DFT results

| Formula | Symmetry | Functional | Shortest bond length from Si to its first coordination sphere [Å] | First-shell Si bond distance (max.) [Å] |
|---|---|---|---|---|
| ordered Ge1.5SnSi0.5N4 | Pm, no. 6 | r2SCAN | 1.739 | 1.829 |
| Na4MgSi2Se6 | C2, no. 5 | HSE06 | 2.266 | 2.319 |
| Ag2HgSiSe2Te2 | Pm | r2SCAN | 2.282 | 2.562 |
| Ag4Cd2SiGeS8 | Pm | HSE06 | 2.125 | 2.142 |
| LaRuPbSi | P21/m, no. 11 | r2SCAN | 2.380 | 2.721 |
| HfNbCoSi2 | C2/m, no. 12 | r2SCAN | 2.214 | 2.812 |
| ordered Si2.5Sn1.5C | Cm, no. 8 | r2SCAN | 1.810 | 2.745 |
| TiMo2Si3Ge3 | C2, no. 5 | r2SCAN | 2.554 | 2.828 |
| CoNiGeSi | Pm | r2SCAN | 2.241 | 2.371 |
| ordered Sn0.5Ge0.125Si0.375 | Cm, no. 8 | r2SCAN | 2.358 | 2.693 |
| ordered Sn0.5Ge0.5Si2C2 | Cm, no. 8 | r2SCAN | 1.860 | 1.953 |